Formula & Symmetry & Method & K$_0$ [GPa] \\
\hline
Sc$_2$CoRu$_2$Si & #63 & PBEsol & 184 \\
SrCaBiTaO6 & P21 & r²SCAN & 123 \\
Mn$_3$Co$_4$Al & #139 & r²SCAN & 202 \\
TiAl3-type TaGa$_3$ & - & r²SCAN & 144 \\
CaLaGaHfO$_6$ & #7 & r²SCAN & 180 \\
HoErB8 & Cmmm & r²SCAN+rVV10 & 190 \\
Ti$_9$O$_4$N$_7$ & #164 & r²SCAN & 105 \\
RhPdP & #62 & r²SCAN & 189 \\